DFT results

Compound & Space group & Theory & Result & expt. \\
\hline
Pb3HgSn2S6 & C2/m & SevenNet-l3i5 (machine-learned potential) & formation energy -0.42 eV/atom & - \\
SnO$_2$ & I$\bar{4}$ & r²SCAN & lowest optical phonon at the zone centre (negative if imaginary) 32.26 cm⁻¹; mean electronic relative permittivity 2.665; long-wavelength refractive index (mean over directions) 1.632; birefringence (extraordinary less ordinary index) 0.028 & SnO2 (P42/mnm): refractive index = 2 (at 589 nm); SnO2 (cassiterite, P42/mnm): size of the birefringence = 0.1 (single crystal, at 589 nm, natural mineral); SnO2 (rutile, P42/mnm): electronic permittivity = 3.92 (low temperature) \\